When O on the F site in calcium fluoride (CaF2) (I4/mmm) (-2% equibiaxial strain parallel to (001), O doping level 25%) is calculated with PBEsol+D3(BJ), the net spin magnetic moment per cell is 1 μ_B and the maximum spin magnetic moment on a single atom is 0.487 μ_B.
We ran DFT-PBEsol on neutral antisite Li on the Nb sublattice (site 1 of 2) in ordered Na0.5Li0.5NbO3 (R3) (simulation box of 40 atoms) and found that its net spin magnetic moment per cell is 4 μ_B and its maximum spin magnetic moment on a single atom is 0.663 μ_B.
When Al on the Zn site in zinc antimonite (ZnSb2O4) (P42/mbc) (sublattice concentration 1/4) is calculated with r2SCAN+rVV10 (remark: doubtful), the net spin magnetic moment per cell is 0.278 μ_B and the maximum spin magnetic moment on a single atom is 0.006 μ_B.
We ran HSEsol on neutral antisite In on the Se sublattice in a sheet of ordered InSe0.5S0.5 (simulation box of 36 atoms) (remark: doubtful: differences from other cells or methods may come from unequal k-meshes, smearings or other settings) and found that its net spin magnetic moment per cell is 1 μ_B and its maximum spin magnetic moment on a single atom is 0.086 μ_B.
When Pb on the Ga site in FeGa (Pm-3m) (sublattice concentration 1/16) is calculated with DFT-r2SCAN (remark: doubtful), the net spin magnetic moment per cell is 37.8 μ_B.
When neutral interstitial Cu in rock salt calcium telluride (Fm-3m) (simulation box of 32 atoms) is calculated with PW91 (remark: doubtful), the net spin magnetic moment per cell is 0.000 μ_B and the maximum spin magnetic moment on a single atom is 0.000 μ_B.
When O on the Cl site in ZrPCl (P3m1) (doped at 1 in 9, biaxially strained by +2.4% in the (0001) plane) is calculated with optB88-vdW (remark: doubtful), the net spin magnetic moment per cell is 0.945 μ_B.
We ran DFT (LDA) on Cl on the O site (next to 2 Cr and 2 Mn) in Mn2CrO4 (C2/c) (sublattice concentration 1/16) and found that its net spin magnetic moment per cell is 9 μ_B and its maximum spin magnetic moment on a single atom is 4.594 μ_B.
When a neutral Zn vacancy defect in ordered Mg0.5Zn0.5O (R-3m) (simulation box of 52 atoms) is calculated with DFT-PBEsol (remark: doubtful: the moment doesn't fit the electron count, so bands are partly filled on this k-mesh), the net spin magnetic moment per cell is 1.287 μ_B and the maximum spin magnetic moment on a single atom is 0.071 μ_B.
We ran DFT-PBE on vanadium on the Mo site (site 2 of 2) in ordered W0.25Mo0.75Te2 (P-6m2) (sublattice concentration 1/9) (remark: doubtful: the moment doesn't fit the electron count, so bands are partly filled on this k-mesh) and found that its net spin magnetic moment per cell is 0.564 μ_B and its maximum spin magnetic moment on a single atom is 0.469 μ_B.
We ran DFT-PBEsol on neutral interstitial H in Ca2Ti2MnO8 (C2/m) (simulation box of 26 atoms) and found that its net spin magnetic moment per cell is 5 μ_B and its maximum spin magnetic moment on a single atom is 2.340 μ_B.
When Mn on the Cd site in cadmium sulfide (CdS) (I-4m2) (+2% equibiaxial strain parallel to (001), Mn doping level 12.5%) is calculated with optB88-vdW, the net spin magnetic moment per cell is 5 μ_B and the maximum spin magnetic moment on a single atom is 4.523 μ_B.
When a neutral Si vacancy (site 2 of 3) in SiSn (P3m1) (24-atom cell) is calculated with SCAN, the net spin magnetic moment per cell is 0.000 μ_B and the maximum spin magnetic moment on a single atom is 0.000 μ_B.
We ran revPBE+D3 on a neutral In vacancy in InGa2N3 (P63mc) (36-atom cell) and found that its net spin magnetic moment per cell is 2.999 μ_B and its maximum spin magnetic moment on a single atom is 0.637 μ_B.
We ran DFT-PBEsol on Au substituting for Zn in Mg3Zn2O5 (C2/m) (1 in 6) and found that its net spin magnetic moment per cell is 1 μ_B and its maximum spin magnetic moment on a single atom is 0.459 μ_B.
When a neutral In vacancy defect in lithium indium telluride (LiInTe2) (P3m1) (simulation box of 36 atoms) is calculated with DFT-PBE (remark: doubtful), the net spin magnetic moment per cell is 0.416 μ_B and the maximum spin magnetic moment on a single atom is 0.027 μ_B.
When Cu on the Zn site in ordered Mg0.5Zn0.5SnO3 (R3) (sublattice concentration 1/4) is calculated with DFT-PBEsol, the net spin magnetic moment per cell is 1 μ_B and the maximum spin magnetic moment on a single atom is 0.626 μ_B.
We ran PBE+D3(BJ) on S on the Cl site in bismuth tellurochloride (BiTeCl) (P63mc) (sublattice concentration 1/8) (remark: doubtful: the moment doesn't fit the electron count, so bands are partly filled on this k-mesh) and found that its net spin magnetic moment per cell is 0.890 μ_B and its maximum spin magnetic moment on a single atom is 0.184 μ_B.
We ran DFT-r2SCAN on a neutral Ga vacancy (site 2 of 5) in Ga5AlAs6 (P3m1) (36-atom cell) (remark: doubtful: the moment doesn't fit the electron count, so bands are partly filled on this k-mesh) and found that its net spin magnetic moment per cell is 1.667 μ_B and its maximum spin magnetic moment on a single atom is 0.170 μ_B.
When a neutral Si vacancy defect (site 3 of 3) in ordered Ge1.5Si1.5N4 (Pm) (simulation box of 28 atoms) is calculated with DFT-PBE (remark: doubtful), the net spin magnetic moment per cell is 1.945 μ_B and the maximum spin magnetic moment on a single atom is 0.605 μ_B.
We ran DFT (LDA) on O substituting for Cl in Cs2TiCl6 (Fm-3m) (1 in 24) (remark: doubtful: the cell isn't fully relaxed) and found that its net spin magnetic moment per cell is 0.000 μ_B and its maximum spin magnetic moment on a single atom is 0.000 μ_B.
We ran DFT-PBE on a neutral Ti interstitial in ordered Zr0.25Ti0.75O2 (C222) (simulation box of 36 atoms) (remark: doubtful) and found that its net spin magnetic moment per cell is 2 μ_B.
We ran DFT-PBEsol on Sr substituting for Cs in CsMnI3 (P63/mmc) (1 in 6) (remark: doubtful) and found that its net spin magnetic moment per cell is 0.065 μ_B and its maximum spin magnetic moment on a single atom is 4.254 μ_B.
We ran DFT-PBE on a neutral N vacancy defect in LiSrN (P42/mmc) (simulation box of 24 atoms) and found that its net spin magnetic moment per cell is 0.999 μ_B and its maximum spin magnetic moment on a single atom is 0.025 μ_B.